Q: What does LAK on r²SCAN geometries give for an O atom (bonded to 3 In and 1 Zn; 2.47 Å from the defect) at an O vacancy holding one H (charge +1; as H on metal; the missing O was bonded to 3 In and 1 Zn; nearest metals Zn at 1.9 Å, In at 2.1 Å, In at 2.2 Å, In at 2.8 Å and Zn at 3.0 Å) in amorphous InGaZnO_x (In/Ga/Zn molar ratio 5/1/3) (remark: such values missed their lab check; a learned potential made the glass)?
A: The ¹⁷O C_Q is 3.91 MHz.

Q: What does HSE06 on r²SCAN geometries give for an O atom (bonded to 2 Ga and 1 Zn; 1.86 Å from the defect) at interstitial H (charge +1; as a hydroxyl; nearest metals Zn at 2.4 Å, In at 2.5 Å, Zn at 2.5 Å, Ga at 2.6 Å and Zn at 2.7 Å) in amorphous InGaZnO_x (In/Ga/Zn molar ratio 3/2/1) (remark: such values missed their lab check; a learned potential made the glass)?
A: The ¹⁷O C_Q is 4.36 MHz.

Task: estimate the LAK on r²SCAN geometries result for an O atom (bonded to 1 In and 2 Ga; 2.92 Å from the defect) at an O vacancy holding two H (charge 0; as two H on metals; the missing O was bonded to 1 In and 2 Ga; nearest metals Ga at 2.0 Å, Ga at 2.2 Å, In at 2.3 Å, Ga at 2.8 Å and Ga at 3.5 Å) in amorphous ternary oxide containing indium and gallium in a mole ratio of 1 to 2 (remark: such values missed their lab check; a learned potential made the glass).
Answer: ¹⁷O C_Q 5.13 MHz

Task: estimate the HSE06 on r²SCAN geometries result for an O atom (bonded to 3 In and 1 Ga; 3.42 Å from the defect) at an O vacancy (charge +2; the missing O was bonded to 1 Ga and 3 Zn; nearest metals Zn at 2.3 Å, Zn at 2.4 Å, Zn at 2.6 Å, Ga at 3.0 Å and Zn at 3.4 Å) in amorphous InGaZnO_x (In/Ga/Zn molar ratio 2/1/3) (remark: such values missed their lab check; a learned potential made the glass).
Answer: ¹⁷O C_Q -2.87 MHz

Task: estimate the DFT (r2SCAN) result for an O atom (bonded to 2 In and 2 Zn; 2.78 Å from the defect) at an O vacancy holding one H (charge +1; as H on metal; the missing O was bonded to 4 In and 1 Zn; nearest metals Zn at 2.1 Å, In at 2.3 Å, In at 2.3 Å, In at 2.5 Å and In at 2.7 Å) in amorphous ternary oxide containing indium and zinc in a mole ratio of 2 to 1 (remark: such values missed their lab check; a learned potential made the glass).
Answer: ¹⁷O C_Q 2.22 MHz and quadrupolar asymmetry 0.81

Task: estimate the HSE06 on r²SCAN geometries result for an O atom (bonded to 3 In and 1 Zn; 3.35 Å from the defect) at an O vacancy (charge 0; the missing O was bonded to 2 In, 1 Ga and 1 Zn; nearest metals Zn at 1.4 Å, In at 1.8 Å, In at 2.3 Å, Ga at 2.7 Å and Ga at 3.8 Å) in amorphous InGaZnO_x (In/Ga/Zn molar ratio 2/3/1) (remark: such values missed their lab check; a learned potential made the glass).
Answer: ¹⁷O C_Q 1.46 MHz

Task: estimate the LAK on r²SCAN geometries result for an O atom (bonded to 3 Ga; 3.32 Å from the defect) at interstitial H (charge -1; as a hydroxyl; nearest metals Ga at 2.2 Å, Zn at 2.5 Å, Ga at 2.5 Å, Ga at 2.7 Å and Ga at 3.1 Å) in amorphous Ga-Zn oxide (Ga:Zn = 5:1) (remark: such values missed their lab check; a learned potential made the glass; metals trap two of the electrons; includes a lasting rearrangement of the glass).
Answer: ¹⁷O C_Q 5.35 MHz

Q: What does DFT (r2SCAN) give for an O atom (bonded to 2 Ga and 2 Zn; 2.65 Å from the defect) at an O vacancy with one H 2.1 Å away (charge +1; as H on metal; the missing O was bonded to 3 Ga; the metals nearest to the vacant site are Ga at 1.9 Å, Ga at 2.2 Å, Ga at 2.4 Å, Zn at 2.6 Å and Zn at 2.7 Å) in amorphous ternary oxide containing gallium and zinc in a mole ratio of 1 to 2 (remark: such values missed their lab check; a learned potential made the glass)?
A: The ¹⁷O C_Q is -2.29 MHz and the quadrupolar asymmetry is 0.52.

Q: What does DFT (r2SCAN) give for an O atom (bonded to 1 In, 1 Ga and 1 Zn; 3.52 Å from the defect) at interstitial H (charge +1; as a hydroxyl; nearest metals Ga at 2.4 Å, In at 2.7 Å, Ga at 3.0 Å, Zn at 3.1 Å and Ga at 3.4 Å) in amorphous In-Ga-Zn oxide (In:Ga:Zn = 1:4:1) (remark: such values missed their lab check; a learned potential made the glass)?
A: The ¹⁷O C_Q is 5.22 MHz and the quadrupolar asymmetry is 0.09.

Q: What does DFT (r2SCAN) give for an O atom (bonded to 1 In, 1 Ga and 2 Zn at 1.89 to 2.23 Å) in amorphous In-Ga-Zn oxide (In:Ga:Zn = 1:1:2) (defect-free, quenched sample 8) (remark: such values missed their lab check; a learned potential made the glass)?
A: The ¹⁷O C_Q is -1.69 MHz and the quadrupolar asymmetry is 0.66.

Q: What does HSE06 on r²SCAN geometries give for an O atom (bonded to 3 Ga; 2.55 Å from the defect) at interstitial H (charge +1; as a hydroxyl; nearest metals Ga at 2.5 Å, Ga at 2.5 Å, Ga at 2.6 Å, Ga at 2.8 Å and Ga at 2.8 Å) in amorphous Ga2O3 (remark: such values missed their lab check; a learned potential made the glass)?
A: The ¹⁷O C_Q is 5.21 MHz.

Q: What does LAK on r²SCAN geometries give for an O atom (bonded to 1 In and 2 Ga; 2.59 Å from the defect) at an O vacancy with one H 3.4 Å away (charge -1; as H on metal; the missing O was bonded to 2 Ga and 2 Zn; the metals nearest to the vacant site are Zn at 1.3 Å, Zn at 1.6 Å, Ga at 2.3 Å, In at 2.8 Å and Ga at 3.2 Å) in amorphous InGaZnO4 generated with a cooling rate of 3 K/ps (remark: such values missed their lab check; a learned potential made the glass; it may ionize in a larger cell; metals trap two of the electrons, and in HSE06 such forms are almost never as stable as charge +1)?
A: The ¹⁷O C_Q is 4.58 MHz.

Q: What does LAK on r²SCAN geometries give for an O atom (of a hydroxyl; neighbours Ga at 1.88 Å (which has 4 O), Ga at 1.90 Å (4 O); H at 1.003 Å; 1.0 Å from the defect) at interstitial H (charge +1; as a hydroxyl; nearest metals Ga at 2.4 Å, Ga at 2.5 Å, Zn at 2.8 Å, Zn at 2.8 Å and Ga at 3.0 Å) in amorphous ternary oxide containing gallium and zinc in a mole ratio of 1 to 1 (remark: such values missed their lab check; a learned potential made the glass)?
A: The ¹⁷O C_Q is 7.06 MHz and the quadrupolar asymmetry is 0.46.

Q: What does HSE06 on r²SCAN geometries give for an O atom (bonded to 4 Zn; 3.50 Å from the defect) at interstitial H (charge +1; as a hydroxyl; nearest metals Zn at 2.4 Å, Zn at 2.5 Å, Zn at 2.7 Å, In at 2.8 Å and Zn at 3.0 Å) in amorphous In-Zn oxide (In:Zn = 1:3) (remark: such values missed their lab check; a learned potential made the glass)?
A: The ¹⁷O C_Q is 3.03 MHz.

Task: estimate the HSE06 on r²SCAN geometries result for an O atom (bonded to 1 In and 2 Ga; to 1 In and 1 Ga without the defect; 2.56 Å from the defect) at an O vacancy (charge 0; the missing O was bonded to 4 Ga; nearest metals Ga at 1.5 Å, Ga at 2.0 Å, Ga at 2.3 Å, Ga at 2.4 Å and Ga at 3.3 Å) in amorphous ternary oxide containing indium and gallium in a mole ratio of 1 to 5 (remark: such values missed their lab check; a learned potential made the glass).
Answer: ¹⁷O C_Q 6.06 MHz

Q: What does LAK on r²SCAN geometries give for an O atom (bonded to 3 In and 1 Ga; 3.51 Å from the defect) at interstitial H (charge -1; as a hydroxyl; nearest metals Ga at 2.3 Å, In at 2.6 Å, In at 2.8 Å, Ga at 3.0 Å and In at 3.3 Å) in amorphous ternary oxide containing indium and gallium in a mole ratio of 3 to 1 (remark: such values missed their lab check; a learned potential made the glass; the structure isn't a minimum in HSE06; it may ionize in a larger cell; metals trap two of the electrons, and in HSE06 such forms are almost never as stable as charge +1; includes a lasting rearrangement of the glass)?
A: The ¹⁷O C_Q is -3.15 MHz.

Q: What does LAK on r²SCAN geometries give for an O atom (bonded to 1 Ga and 3 Zn; 2.85 Å from the defect) at interstitial H (charge -1; as a hydroxyl; nearest metals Zn at 2.3 Å, Zn at 2.3 Å, Ga at 2.4 Å, Zn at 2.4 Å and Zn at 2.6 Å) in amorphous ternary oxide containing gallium and zinc in a mole ratio of 1 to 5 (remark: such values missed their lab check; a learned potential made the glass; it may ionize in a larger cell; metals trap two of the electrons, and in HSE06 such forms are almost never as stable as charge +1)?
A: The ¹⁷O C_Q is 2.73 MHz.

Q: What does DFT (r2SCAN) give for an O atom (neighbours Ga at 1.92 Å (which has 5 O), In at 2.11 Å (5 O), In at 2.23 Å (6 O), In at 2.40 Å (4 O); 2.73 Å from the defect) at an O vacancy (charge 0; the missing O was bonded to 2 In and 1 Ga; nearest metals Ga at 1.6 Å, In at 2.0 Å, In at 2.3 Å, In at 3.6 Å and In at 3.7 Å) in amorphous ternary oxide containing indium and gallium in a mole ratio of 1 to 1 (remark: such values missed their lab check; a learned potential made the glass)?
A: The ¹⁷O C_Q is -2.25 MHz and the quadrupolar asymmetry is 0.23.

Q: What does HSE06 on r²SCAN geometries give for an O atom (bonded to 3 Ga; 3.53 Å from the defect) at an O vacancy holding one H (charge +1; as H on metal; the missing O was bonded to 3 Ga; nearest metals Ga at 1.6 Å, Ga at 2.2 Å, Ga at 2.7 Å, Zn at 3.2 Å and Ga at 3.5 Å) in amorphous ternary oxide containing gallium and zinc in a mole ratio of 2 to 1 (remark: such values missed their lab check; a learned potential made the glass)?
A: The ¹⁷O C_Q is 4.09 MHz.

Q: What does HSE06 on r²SCAN geometries give for an O atom (bonded to 2 In and 2 Zn; 3.86 Å from the defect) at interstitial H (charge -1; as H on metal; nearest metals Zn at 1.8 Å, In at 1.9 Å, In at 2.9 Å, In at 3.3 Å and In at 3.4 Å) in amorphous InGaZnO_x (In/Ga/Zn molar ratio 10/1/1) (remark: such values missed their lab check; a learned potential made the glass; the structure isn't a minimum in HSE06; usually not the lowest form at this charge)?
A: The ¹⁷O C_Q is -2.42 MHz.

Q: What does HSE06 on r²SCAN geometries give for an O atom (bonded to 1 In and 2 Zn at 1.89 to 2.07 Å) in amorphous ternary oxide containing indium and zinc in a mole ratio of 1 to 5 (non-defective cell, melt-quench realization 4) (remark: such values missed their lab check; a learned potential made the glass; the sign means little, as η is near 1)?
A: The ¹⁷O C_Q is 3.43 MHz.

Task: estimate the DFT (r2SCAN) result for an O atom (bonded to 3 In; to 4 In without the defect; 2.53 Å from the defect) at an O vacancy with one H 2.6 Å away (charge -1; as H on metal; the missing O was bonded to 4 In; the metals nearest to the vacant site are In at 1.8 Å, In at 2.1 Å, In at 2.3 Å, In at 3.0 Å and In at 3.9 Å) in non-crystalline In2O3 (remark: such values missed their lab check; a learned potential made the glass; it may ionize in a larger cell; metals trap two of the electrons, and in HSE06 such forms are almost never as stable as charge +1).
Answer: ¹⁷O C_Q -4.76 MHz and quadrupolar asymmetry 0.82

Task: estimate the HSE06 on r²SCAN geometries result for an O atom (bonded to 3 In at 2.07 to 2.19 Å) in amorphous ternary oxide containing indium and zinc in a mole ratio of 1 to 2 (non-defective cell, melt-quench realization 6) (remark: such values missed their lab check; a learned potential made the glass).
Answer: ¹⁷O C_Q 4.92 MHz

Q: What does HSE06 on r²SCAN geometries give for an O atom (neighbours Ga at 1.86 Å (which has 4 O), In at 2.06 Å (6 O), In at 2.17 Å (6 O); 3.73 Å from the defect) at an O vacancy with one H 4.1 Å away (charge -1; as H on metal; the missing O was bonded to 3 In and 1 Ga; the metals nearest to the vacant site are In at 1.6 Å, In at 1.7 Å, In at 2.5 Å, In at 3.3 Å and In at 3.4 Å) in amorphous InGaZnO_x (In/Ga/Zn molar ratio 4/1/1) (remark: such values missed their lab check; a learned potential made the glass; it may ionize in a larger cell; metals trap two of the electrons, and in HSE06 such forms are almost never as stable as charge +1)?
A: The ¹⁷O C_Q is 4.71 MHz and the quadrupolar asymmetry is 0.35.